Compound; Space group; Case; Functional; Remark; Result; experiment
Cu2GeSb2; I-42d; -; DFT (PBEsol); -; N(E) within ~0.2 eV of EF 0.145 states/eV per atom; -
Pt5Au; P4/mmm, #123; -; r2SCAN meta-GGA; -; N(E) within ~0.2 eV of EF 1.365 states/eV per atom; -
Nb2RhCo3; R-3m, #166; -; mBEEF; doubtful: the average over energy may be far from the value at the Fermi level itself, and can even change the other way; N(E) within ~0.2 eV of EF 1.452 states/eV per atom; -
α-TiPd; -; +1% uniaxial deformation along [001], cell otherwise fixed; DFT (PBEsol); -; "N(E) within ~0.2 eV of EF 1.157 states/eV per atom; mean Fermi speed 2.986 10⁵ m/s; ΔE vs. the undeformed cell 1.135 meV/atom; uniaxial stress σ (positive in tension) 2.562 GPa"; -
Zr2IrNi3Si4; P-4m2, #115; under biaxial strain of -0.5% in the (001) plane; DFT-LDA; -; N(E) within ~0.2 eV of EF 0.413 states/eV per atom; -
Ca2MoRuO6; C2/m, #12; -; r2SCAN meta-GGA; doubtful; N(E) within ~0.2 eV of EF 0.497 states/eV per atom; -
Zr3SiAs; Cmcm, #63; -; r2SCAN meta-GGA; -; N(E) within ~0.2 eV of EF 0.636 states/eV per atom; -
ScFeC2; Amm2, #38; -; DFT-LDA; -; "N(E) within ~0.2 eV of EF 0.614 states/eV per atom; mean Fermi speed 2.292 10⁵ m/s; spin polarisation in the vicinity of the Fermi level -19.46 %; maximum local spin moment 0.578 μ_B; M_orb for the most magnetic atomic species 0.019 μ_B"; -
Au5Ag4Bi; P3m1, #156; -; BEEF-vdW; -; N(E) within ~0.2 eV of EF 0.318 states/eV per atom; -
Sc5SiSeS3; Cm; -3.6% biaxial strain in the (010) plane; MS-PBEl; -; N(E) within ~0.2 eV of EF 0.377 states/eV per atom; -
Rh2CoPb; I4/mmm, #139; -; r2SCAN meta-GGA; doubtful: it relaxed to a cell whose proportions differ from the given one's by over 8%; "N(E) within ~0.2 eV of EF 0.362 states/eV per atom; mean Fermi speed 5.993 10⁵ m/s; spin polarisation in the vicinity of the Fermi level -9.82 %; shear modulus (VRH average) 44.51 GPa; E_VRH 123.1 GPa; elastic stiffness constant C11 223.6 GPa"; -
Al3Se4; R-3m, #166; -; r2SCAN meta-GGA; -; N(E) within ~0.2 eV of EF 0.169 states/eV per atom; -
NbRu2Al3; P4/mmm, #123; sheared by +1.12% between the [001] and [100] axes; DFT (PBEsol); -; "N(E) within ~0.2 eV of EF 0.742 states/eV per atom; ΔE vs. the undeformed cell 0.689 meV/atom; σ_shear 1.397 GPa"; -
BaNiGa2; Cmcm, #63; sheared by +1.12% between the [001] and [010] axes; r2SCAN meta-GGA; -; "N(E) within ~0.2 eV of EF 0.563 states/eV per atom; ΔE vs. the undeformed cell 0.203 meV/atom; σ_shear 0.268 GPa"; -
SrScPt2Ga2; P-3m1; -; HSE06 hybrid DFT; -; N(E) within ~0.2 eV of EF 0.511 states/eV per atom; -
L21 MnCo2Sn; -; -; r2SCAN meta-GGA; -; "N(E) within ~0.2 eV of EF 0.433 states/eV per atom; mean Fermi speed 4.890 10⁵ m/s; spin polarisation in the vicinity of the Fermi level 16.92 %; maximum local spin moment 3.458 μ_B"; ordered moment = 3.6 μB (L2_1, for Mn)
HfZrTiTe6; Cm, #8; -; DFT-LDA; -; N(E) within ~0.2 eV of EF 0.358 states/eV per atom; -
MoN (molybdenum mononitride); Pnma, #62; -; MGGAC; -; N(E) within ~0.2 eV of EF 0.361 states/eV per atom; -
L12 YAl3; Pm-3m; -; DFT (PBEsol); -; "N(E) within ~0.2 eV of EF 0.305 states/eV per atom; mean Fermi speed 8.111 10⁵ m/s"; -
MgPt4Zn3; I4/mmm; +1.2% biaxial strain in the (100) plane; SOGGA; -; "N(E) within ~0.2 eV of EF 0.231 states/eV per atom; ΔE vs. the undeformed cell 2.889 meV/atom; avg. in-plane stress (+ = tension) 2.627 GPa"; -
Ba2PtCuSb2; P-6m2, #187; +3% (0001) biaxial strain, out-of-plane dimension fixed; r2SCAN meta-GGA; -; "N(E) within ~0.2 eV of EF 0.486 states/eV per atom; avg. in-plane stress (+ = tension) 4.332 GPa"; -
HfVS4; C2/m, #12; constrained to the HfSnS4 lattice; DFT-LDA; -; "N(E) within ~0.2 eV of EF 0.748 states/eV per atom; spin polarisation in the vicinity of the Fermi level 93.59 %; maximum local spin moment 1.077 μ_B"; -
HfFe2Al; Fm-3m; +1% uniaxial strain along [110]; HISS; -; "N(E) within ~0.2 eV of EF 0.384 states/eV per atom; spin polarisation in the vicinity of the Fermi level -99.09 %; maximum local spin moment 0.690 μ_B"; -
Hg4Ag5; I4/mmm, #139; -; OFR2; -; N(E) within ~0.2 eV of EF 0.287 states/eV per atom; -
MgHgPt3Si; R3m; -; r2SCAN meta-GGA; -; N(E) within ~0.2 eV of EF 0.177 states/eV per atom; -
Nb2TaMo6; C2/m, #12; -4.5% uniaxial deformation along [100], cell otherwise fixed; DFT (PBEsol); -; "N(E) within ~0.2 eV of EF 0.502 states/eV per atom; ΔE vs. the undeformed cell 45.06 meV/atom; uniaxial stress σ (positive in tension) -20.67 GPa"; -
RuNi3Si2; P-6m2, #187; -; DFT (PBEsol); -; N(E) within ~0.2 eV of EF 0.586 states/eV per atom; -
Au2Pb3; P63/mmc, #194; -; DFT (PBEsol); -; N(E) within ~0.2 eV of EF 0.495 states/eV per atom; -
ordered BaZn3.5Cd0.5; P-4m2, #115; under uniaxial strain of -1% in the [110] direction; DFT (PBEsol); -; "N(E) within ~0.2 eV of EF 0.714 states/eV per atom; ΔE vs. the undeformed cell 0.110 meV/atom; uniaxial stress σ (positive in tension) -0.160 GPa"; -
Co3NP; Cmcm, #63; -; HSE06 hybrid DFT; -; N(E) within ~0.2 eV of EF 0.202 states/eV per atom; -
Sc4ZrAu; P4/mmm, #123; -; MS1; -; N(E) within ~0.2 eV of EF 1.312 states/eV per atom; -
KrF2 (krypton difluoride); Fm-3m, #225; P = 4 GPa; PBEsol+D3(BJ); doubtful: a missing or small moment may come from starting with too little spin, or none; "N(E) within ~0.2 eV of EF 2.657 states/eV per atom; mean Fermi speed 1.132 10⁵ m/s; enthalpy difference with respect to the I4/mmm structure 720.4 meV/atom"; -